First-principles data

Compound	Case	Functional	Remark	C_Q(²H) [MHz]	η (EFG)
amorphous InGaZnO$_{4}$ with a low mass density of 4.75 g cm⁻³	H atom (neighbours Ga at 1.55 Å (which has 3 O); nearest O at 2.69 and 2.82 Å) at an O vacancy holding one H (charge -1; as H on metal; the missing O was bonded to 2 In and 1 Ga; nearest metals Ga at 1.7 Å, In at 2.6 Å, Ga at 3.2 Å, Zn at 3.3 Å and In at 3.5 Å)	LAK on r2SCAN geometries	such values missed their lab check, which had only other elements; a learned potential made the glass; it may ionize in a larger cell; metals trap two of the electrons, and in HSE06 such forms are almost never as stable as charge +1	0.080	0.03